Computed values

compound  symmetry  functional  density of states N(E) averaged over approximately EF ± 0.4 eV [states/eV per atom]
TiPd2  I4/mmm  vdW-DF-cx  0.635